Simulation summary

CsCl-type AlY; r²SCAN; reflectance dip wavelength 460 nm; reflectivity at the dip 58 %
AgZn$_{2}$ (space group Cm, no. 8); r²SCAN; reflectance dip wavelength 630 nm; reflectivity at the dip 62 %
Ge5Te6 (space group R-3m); r2SCAN+rVV10; reflectance dip wavelength 490 nm; reflectivity at the dip 65 %
GaHfIrMg (space group F$\bar{4}$3m, no. 216); r²SCAN; reflectance dip wavelength 400 nm; reflectivity at the dip 41 %
CaCdGe (space group P$\bar{6}$2m, no. 189); r²SCAN; reflectance dip wavelength 400 nm; reflectivity at the dip 53 %
LaSe$_{2}$ (lanthanum diselenide) (space group I4/mmm, no. 139); r2SCAN+rVV10; reflectance dip wavelength 500 nm; reflectivity at the dip 18 %
Ag$_{2}$Ba$_{3}$Ga$_{2}$ (space group C2/m, no. 12); r²SCAN; reflectance dip wavelength 440 nm; reflectivity at the dip 38 %
Sc3RuCu2 (space group P4/mmm); r²SCAN; reflectance dip wavelength 410 nm; reflectivity at the dip 33 %